Simulation summary

- baddeleyite-type HfO2, Ti at the Hf position (Ti_Hf), total spin moment of 1 μB in the -1 charge state and 2 μB in the -2 charge state: r2SCAN (remark: such energies were too low in their lab check) Franck-Condon photoionization energy for electron release from charge -2 0.88 eV